rVV10 gives a sheet of ZrSnS3Se [Pmn21] (2 layers) (remark: doubtful) an E_vac − E_CBM of 6.3 eV.

HSE06 hybrid DFT predicts that the (100) surface of Ga5As4Sb [I-4] (13.6 Å film) has an E_vac − E_CBM of 3.4 eV.

r2SCAN meta-GGA predicts that a neutral vacancy on the Te sublattice (V_Te) (site 2 of 4) in a sheet of rhenium ditelluride (36-atom cell) (remark: doubtful) has an E_vac − E_CBM of 4.1 eV.

HSEsol gives a CaGaI3(110) slab [C2/m] (19.4 Å film) an E_vac − E_CBM of 2.6 eV.

vdW-DF-C09 predicts that a sheet of SnGeSe2 [P21/m] (1 layer) has an E_vac − E_CBM of 3.5 eV.

DFT-LDA gives a RbLi2F3(100) slab [Immm] (9.6 Å film) an E_vac − E_CBM of 1.3 eV.

r2SCAN meta-GGA predicts that a NaLi4NBr2(11-20) slab [R-3m] (7.6 Å film) has an E_vac − E_CBM of 1.8 eV.

OFR2 gives the (100) surface of InTaO4 [Cmmm] (16.9 Å film) an E_vac − E_CBM of 5.9 eV.

r2SCAN+SOC gives the (010) surface of KSnH [P21/m] (11.4 Å film) an E_vac − E_CBM of 2.6 eV.

HISS predicts that a free-standing 2D crystal of CaMnCl6 [C2] (1 layer) has an E_vac − E_CBM of 6.3 eV.

DFT (PBEsol) gives an In2HfSiO7(010) slab [Cm] (8.8 Å film) an E_vac − E_CBM of 4.3 eV.

DFT (PBEsol) gives a LiMgCl2Br(001) slab [P21/m] (9.0 Å film) an E_vac − E_CBM of 3.1 eV.

DFT (PBEsol) predicts that a Rb2LiAs(010) slab [Cmcm] (20.5 Å film) has an E_vac − E_CBM of 1.9 eV.

r2SCAN+rVV10 gives the (100) surface of LiAgMoO4 [I-4] (12.6 Å film) an E_vac − E_CBM of 4.0 eV.

r2SCAN+SOC predicts that a Ge6SiC(11-20) slab [R3m] (9.5 Å film) has an E_vac − E_CBM of 4.7 eV.

r2SCAN meta-GGA gives a KCO2H(010) slab [Cmcm] (10.2 Å film) an E_vac − E_CBM of 2.2 eV.

HSEsol+SOC gives a Ga3AlN4(11-20) slab [R3m] (6.3 Å film) an E_vac − E_CBM of 3.5 eV.

HISS predicts that a free-standing 2D crystal of Pt3Se4Te2 (remark: doubtful) has an E_vac − E_CBM of 3.6 eV.

rev-vdW-DF2 predicts that a free-standing 2D crystal of BaBi2O4 [C2/m] (2 layers) has an E_vac − E_CBM of 1.9 eV.

DFT-LDA gives an AcHO2(100) slab [P21/m] (17.3 Å film) an E_vac − E_CBM of 1.9 eV.

DFT-LDA predicts that a sheet of Pt2S3Se has an E_vac − E_CBM of 4.7 eV.

DFT-LDA gives a K2CdSnS4(100) slab [C2] (10.6 Å film) an E_vac − E_CBM of 4.0 eV.

HSE06 hybrid DFT predicts that an InGa3AsSb3(11-20) slab [R3m] (6.5 Å film) has an E_vac − E_CBM of 4.4 eV.

HISS+SOC predicts that a neutral vacancy on the Te sublattice (V_Te) (site 5 of 6) in a sheet of Bi5SbSe3Te6 (30-atom cell) (remark: doubtful) has an E_vac − E_CBM of 5.1 eV.

DFT (PBEsol) gives neutral S on the W site (S_W) (6-fold site) in a sheet of WSTe (36-atom cell) an E_vac − E_CBM of 4.2 eV.

HISS gives a LaCu2F6(110) slab [C2/m] (7.4 Å film) (remark: doubtful: this k-mesh is coarse for a metal) an E_vac − E_CBM of 4.9 eV.

r2SCAN meta-GGA predicts that a Ca2AlGeAs(010) slab [P21/m] (16.9 Å film) has an E_vac − E_CBM of 3.1 eV.

HISS+SOC gives a RbBS2(11-20) slab [R-3c] (7.9 Å film) an E_vac − E_CBM of 0.7 eV.

HISS+SOC predicts that a Cs5CuBi2(11-20) slab [R-3m] (12.9 Å film) has an E_vac − E_CBM of 1.7 eV.

HSE06 hybrid DFT predicts that a BaAg2SnS2Se2(100) slab [C2] (8.2 Å film) has an E_vac − E_CBM of 3.6 eV.

r2SCAN meta-GGA gives substitutional Se (Se_At) in a sheet of astatine (1 in 32) an E_vac − E_CBM of 5.8 eV.

HLE16 predicts that a LiAgC2(11-20) slab [P-6m2] (5.6 Å film) has an E_vac − E_CBM of 3.7 eV.